## interstitial oxygen in amorphous indium gallium zinc oxide (In:Ga:Zn = 1:4:1)
HISS results
remark: a learned potential made the glass; not checked against measurements; it may sooner change its charge at most sites; a lower hop is often missed
standard deviation over sites of the lowest single-hop barrier (charge 0, the O-O bond passes to another pair of O): 0.30 eV

## substitutional Cl at the O site in a-InGaZnO with In:Ga:Zn = 5:1:6
HSE06 results
remark: a learned potential made the glass; not checked against measurements; a lower hop is often missed; one hop doesn't show how mobile it is; the sites that gave a value needn't be typical
spread (standard deviation) across sites of the lowest one-hop diffusion barrier of Cl, charge +1: 0.80 eV